compound; symmetry; case; functional; remark; result
LaGe2Al2; I4/mmm; -; r2SCAN; -; energy of formation -0.45 eV per atom
cubic distrontium germanide; Fm3̄m; -; GLLB-SC; -; hole mass (harmonic mean over directions) 0.694 m_e
hexagonal SiSn; P6₃mc; -1.5% (0001) biaxial strain, out-of-plane dimension fixed; HSE06; -; "calculated smallest direct gap 1.144 eV; energy relative to the unstrained cell 6.608 meV/atom; mean in-plane stress, positive in tension -2.693 GPa"
orthorhombic Ca₂Pd₂Zn; Immm; -; SCAN+rVV10; -; density of states within about 0.2 eV of the Fermi level 0.373 states/eV per atom
Ti3In2; R-3m; -; PBEsol; -; net moment 0.25 μB per atom
orthorhombic BGa₃In₂P₆; Pmm2; -; r2SCAN; -; lowest optical phonon at the zone centre (negative if imaginary) 52.28 cm⁻¹
rhombohedral Al₄As₄InN; R3m; -; PBEsol; -; "elastic constant C44 32.47 GPa; Poisson's ratio (Hill average) 0.289; Vickers hardness (empirical estimate) 5.753 GPa; longitudinal speed of sound in a polycrystal 5.522 km/s; transverse speed of sound in a polycrystal 3.008 km/s; elastic Debye temperature 361.2 K"
hexagonal AlB₈Hf₂Ta; P6/mmm; lattice parameters set to TaNb₂AlB₈ values; PBEsol; -; "resistivity from phonons at 300 K (in the basal plane) 9.897 μΩ cm; resistivity from phonons at 300 K (along c) 15.24 μΩ cm; electron-phonon coupling constant λ 0.297; electrons' mean free path at 300 K 15.60 nm"
TiPtCu2; P4/mmm; -; SevenNet-l3i5 (machine-learned potential); without LO-TO splitting; top optical phonon 160 cm⁻¹
LiScAlBiO6; R3; -; MACE-MPA-0+D3(BJ) (machine-learned potential); -; "shear modulus (Hill average) 65.43 GPa; Young's modulus (Hill average) 168.8 GPa; elastic constant C11 229.6 GPa; elastic constant C12 98.90 GPa; elastic constant C13 80.68 GPa; elastic constant C33 226.1 GPa"
LuInW2O8; P-3m1; -; PBEsol; -; "mean electronic relative permittivity 3.462; long-wavelength refractive index (mean over directions) 1.861; birefringence (extraordinary less ordinary index) -0.082"
Na2SiP2; Ibam; -; PBEsol; doubtful; "mean electronic relative permittivity 6.983; long-wavelength refractive index (mean over directions) 2.643"
CaMgAgAu; Cm; -; HSE06; -; volume 23.0 Å³ per atom
monoclinic CS₂SeY₄; P2/m; -; HSE06; doubtful: it includes the strain energy of another functional's geometry; energy of formation -1.81 eV per atom
ZrCu2Ge2; I4/mmm; -; LDA; -; energy of formation -0.36 eV per atom
triclinic Bi₂CaMg₂N₆Zn; P1; -; LDA; doubtful: it includes the strain energy of another functional's geometry; energy of mixing from CaMg3Bi2N6 and CaZn3Bi2N6 in the P1 structure 5.574 meV/atom